DFT results

According to r2SCAN on HSE06 geometries, the (N$_\text{O}$–N$_\text{O}$) defect complex in hexagonal La$_2$O$_3$ (P$\bar{3}$m1, #164) (charge -1, spin 1/2, on the O site with 6 La at a mean 2.73 Å and the O site with 4 La at a mean 2.39 Å, about Cs symmetry, nucleus: La with 6 O at 2.35 to 2.74 Å and 1 N at 2.74 Å, 2.74 Å from the atom with the most spin, mean of 2 alike) (remark: this charge is never the stable one; the isotropic part lacks core polarization) has an isotropic part of the ¹³⁹La hyperfine tensor of 27.2 MHz and an axial component T of the ¹³⁹La A-tensor (A∥ = a$_{iso}$ + 2T) of 14.6 MHz.